Computed values

With TASK, we obtain for As-for-Ga substitution near the interface of Al2O3 with As-terminated In0.5Ga0.5As(001) (2.3 Å deep in In0.5Ga0.5As, interface 1, top As-terminated In0.5Ga0.5As(001)/Al2O3 interface) (remark: one site in one model; the same calculation in HSE06 missed its lab check) a thermodynamic charge transition level ε(+1/0) referenced to the In0.5Ga0.5As valence band maximum of 0.14 eV.